DFT results

* low-density a-InGaZnO4 (ρ = 4.75 g/cm³), O atom (neighbours Ga at 1.85 Å (which has 3 O), Ga at 1.90 Å (4 O), Zn at 2.07 Å (4 O); 3.34 Å from the defect) at an O vacancy holding one H (charge 0; as H on metal; the missing O was bonded to 2 In, 1 Ga and 1 Zn; nearest metals In at 1.9 Å, In at 2.5 Å, Zn at 2.6 Å, Ga at 2.9 Å and Zn at 3.4 Å): DFT (r2SCAN) (remark: not checked against measurements; a learned potential made the glass; it may ionize in a larger cell; this form is never the stable one in HSE06) isotropic ¹⁷O hyperfine coupling -91.0 MHz, principal ¹⁷O hyperfine value (smallest in size) -81.0 MHz, principal ¹⁷O hyperfine value (middle in size) -82.0 MHz, principal ¹⁷O hyperfine value (largest in size) -109 MHz